First-principles data

| Formula | Symmetry | System | Functional | Remark | Result |
|---|---|---|---|---|---|
| ordered W₀.₅Mo₀.₅Te₂ | - | 2D sheet | r2SCAN | - | density of states N(E) averaged over approximately EF ± 0.4 eV 0.199 states/eV per atom |
| NbWSe3Te | P3m1 | Ta substituting for Nb, 1 in 4 | PBE+D3(BJ) | doubtful: the average over energy may be far from the value at the Fermi level itself, and can even change the other way | density of states N(E) averaged over approximately EF ± 0.4 eV 0.462 states/eV per atom |
| cubic dititanium carbide | - | - | r2SCAN | - | density of states N(E) averaged over approximately EF ± 0.4 eV 0.489 states/eV per atom |
| Ag₂PdH₂ | I4/mmm | - | PBE | doubtful: it relaxed to a cell whose proportions differ from the given one's by over 8% | density of states N(E) averaged over approximately EF ± 0.4 eV 0.166 states/eV per atom |
| ordered Hf₀.₅Ti₀.₅C | R3̄m | - | LDA | - | density of states N(E) averaged over approximately EF ± 0.4 eV 0.158 states/eV per atom |
| Ta₂Mo₂S₅Te₃ | Cm | Br_S (site 3 of 5), 1/10 substitution | r2SCAN+SOC | doubtful | density of states N(E) averaged over approximately EF ± 0.4 eV 0.342 states/eV per atom |
| YSi2 | P6/mmm | Ge substituting for Si, 25% Ge | AM05 | - | density of states N(E) averaged over approximately EF ± 0.4 eV 0.504 states/eV per atom |
| Mg₃FeB₈ | Cmmm | - | PBE | - | density of states N(E) averaged over approximately EF ± 0.4 eV 0.311 states/eV per atom; spin polarisation of the electronic states near the Fermi level -3.95 %; largest atomic spin magnetic moment 1.481 μ_B |
| bcc metallic lithium | - | neutral Liᵢ, 54 atoms per supercell | r2SCAN | - | density of states N(E) averaged over approximately EF ± 0.4 eV 0.434 states/eV per atom |
| Fe₅Co₂Ni₃ | P4/mmm | Zn_Fe (next to 8 Co and 4 Fe), x_Zn = 20% | AM05 | - | density of states N(E) averaged over approximately EF ± 0.4 eV 1.071 states/eV per atom; spin polarisation of the electronic states near the Fermi level -27.44 %; total magnetization of the cell 14.19 μ_B; largest atomic spin magnetic moment 2.603 μ_B |
| NbWSe₂Te₂ | P6̄m2 | neutral Cuᵢ, 24 atoms per supercell | r2SCAN | doubtful | density of states N(E) averaged over approximately EF ± 0.4 eV 0.319 states/eV per atom |
| Cr₅Te₃S₅ | Cm | - | PBEsol | - | density of states N(E) averaged over approximately EF ± 0.4 eV 0.414 states/eV per atom; spin polarisation of the electronic states near the Fermi level 48.64 %; largest atomic spin magnetic moment 2.860 μ_B |
| Mo₆AlSi | Pm3̄ | Ge_Si, 1/4 substitution | PBE | - | density of states N(E) averaged over approximately EF ± 0.4 eV 0.485 states/eV per atom |
| HfTa₂C₃ | Immm | - | vdW-DF-C09 | - | density of states N(E) averaged over approximately EF ± 0.4 eV 0.263 states/eV per atom |
| PtNiGe2 | Pmn21 | (100) surface, 5.4 Å film | PBEsol | - | density of states N(E) averaged over approximately EF ± 0.4 eV 0.529 states/eV per atom |
| Ti4GeSi7 | C2 | - | revPBE | - | density of states N(E) averaged over approximately EF ± 0.4 eV 0.365 states/eV per atom |
| CaAl₂Si₂ | P3̄m1 | - | PBEsol | - | density of states N(E) averaged over approximately EF ± 0.4 eV 0.155 states/eV per atom |
| TaW2MoN4 | P3m1 | - | r2SCAN+SOC | - | density of states N(E) averaged over approximately EF ± 0.4 eV 0.331 states/eV per atom |
| Mo₃Ru₅ | Pmm2 | +3% biaxial epitaxial strain on (001), i.e. {10-10} referred to the hexagonal parent cell | PBE | - | density of states N(E) averaged over approximately EF ± 0.4 eV 1.050 states/eV per atom |
| titanium monosilicide (TiSi) | Cmmm | - | r2SCAN | - | density of states N(E) averaged over approximately EF ± 0.4 eV 0.555 states/eV per atom |
| C15 NaAu₂ | - | - | RPBE | - | density of states N(E) averaged over approximately EF ± 0.4 eV 0.257 states/eV per atom |
| VSiC₂ | P3m1 | - | LAK | - | density of states N(E) averaged over approximately EF ± 0.4 eV 0.349 states/eV per atom |
| Ti₃VSi₂C₂ | P3m1 | neutral v_Ti (site 2 of 3), 32 atoms per supercell | PBEsol | - | density of states N(E) averaged over approximately EF ± 0.4 eV 0.440 states/eV per atom |
| CoNiSi₂ | Pmc2₁ | Sn_Si (next to 4 Co, 2 Ni and 2 Si), 1/16 substitution | LDA | - | density of states N(E) averaged over approximately EF ± 0.4 eV 0.339 states/eV per atom |
| niobium metal (Nb) | - | - | WC | doubtful | density of states N(E) averaged over approximately EF ± 0.4 eV 1.393 states/eV per atom |
| Zr₃NbMo₂N₆ | Cm | - | PBEsol | - | density of states N(E) averaged over approximately EF ± 0.4 eV 0.319 states/eV per atom |
| La₅Bi₃ | P6₃/mcm | Sn_Bi, x_Sn = 16.7% | PBE+D3(BJ) | - | density of states N(E) averaged over approximately EF ± 0.4 eV 0.963 states/eV per atom |
| Pt3TeSe5 | P31m | Ga substituting for Pt, 1 in 9 | rev-vdW-DF2 | - | density of states N(E) averaged over approximately EF ± 0.4 eV 0.318 states/eV per atom |
| AuCd | R3̄m | neutral V_Au, 32 atoms per supercell | PBEsol | - | density of states N(E) averaged over approximately EF ± 0.4 eV 0.295 states/eV per atom |
| PbSi₅ | P3m1 | - | PBE | - | density of states N(E) averaged over approximately EF ± 0.4 eV 0.151 states/eV per atom |
| VTa2NbC4 | Pmm2 | neutral V vacancy, 32-atom cell | r2SCAN | - | density of states N(E) averaged over approximately EF ± 0.4 eV 0.348 states/eV per atom |
| Si₃C | P3m1 | N_C, 1/9 substitution | LDA | - | density of states N(E) averaged over approximately EF ± 0.4 eV 0.233 states/eV per atom |